Computed values

At the HSE06 level, amorphous indium tin oxide (In:Sn = 5:1 in atomic ratio) with interstitial hydrogen (Δμ = 0 relative to ½H2, EF = CBM, sample 1 with 155 atoms) (remark: a learned potential made the glass; not checked against measurements) shows a formation energy at the most stable site (charge +1) of -1.79 eV and a formation energy at the most stable site (charge -1, counting only the hydride at -1) of 1.24 eV.
According to DD-PBE0, amorphous indium silicon oxide (In:Si = 14:1 in atomic ratio) with interstitial hydrogen (Δμ = 0 relative to ½H2, EF = CBM, sample 5 with 152 atoms) (remark: a learned potential made the glass; not checked against measurements) has a formation energy at the most stable site (charge +1) of -1.37 eV and a formation energy at the most stable site (charge -1, counting only the hydride at -1) of 0.96 eV.
According to DD-PBE0, amorphous gallium zinc oxide (Ga:Zn = 2:1 in atomic ratio) with interstitial hydrogen (Δμ = 0 relative to ½H2, EF = CBM, sample 3 with 168 atoms) (remark: a learned potential made the glass; not checked against measurements) has a formation energy at the most stable site (charge -1, counting only the hydride at -1) of -0.35 eV.
At the HSE06 (relaxed in HSE06) level, interstitial H in amorphous In-Al-Zn oxide (In:Al:Zn = 3:1:2) (154-atom sample no. 2, Fermi level at the conduction band minimum, against ½H2) (remark: a learned potential made the glass; not checked against measurements) shows a formation energy at the most stable site (charge +1) of -1.22 eV and a formation energy at the most stable site (charge -1, counting only the hydride at -1) of 0.57 eV.
According to DD-PBE0, amorphous indium tungsten oxide (In:W = 14:1 in atomic ratio) with interstitial hydrogen (Δμ = 0 relative to ½H2, EF = CBM, sample 6 with 156 atoms) (remark: a learned potential made the glass; not checked against measurements) has a formation energy at the most stable site (charge +1) of -1.30 eV, a formation energy at the most stable site (charge -1, counting only the hydride at -1) of 0.67 eV and a formation energy at the most stable site (charge -1, as a hydroxyl beside two trapped electrons) of 0.16 eV.